Simulation summary

compound & symmetry & method & result \\
\hline
orthorhombic Ag$_{2}$Al$_{3}$ & No. 71 & r²SCAN & mass density 6.03 g cm⁻³; energy above the convex hull of competing phases 25 meV atom⁻¹; cohesive energy (E$_{coh}$) 3.31 eV atom⁻¹; N(E$_{F}$) 0.33 per eV per atom \\
anti-CdI2-type Ti$_{2}$O & - & r2SCAN+rVV10 & crystal elongation from the Wulff construction 1; flatness of the Wulff construction 1.082; weighted surface energy of the Wulff shape 2.20 J/m^2; formation energy of a 5 nm nanoparticle -1.810 eV atom⁻¹; degree of sphericity of the equilibrium crystal habit 0.91 \\
monoclinic Ag$_{2}$B$_{2}$TeS$_{3}$ & No. 5 & the study of doping limits (r2SCAN, against HSE06's band edges) & n-type doping limit below the conduction band minimum 1.34 eV \\
hexagonal SrCu$_{4}$Al$_{6}$ & No. 187 & r²SCAN & mass density 4.76 g cm⁻³; energy above the convex hull of competing phases 38 meV atom⁻¹; cohesive energy (E$_{coh}$) 3.83 eV atom⁻¹; N(E$_{F}$) 0.24 per eV per atom \\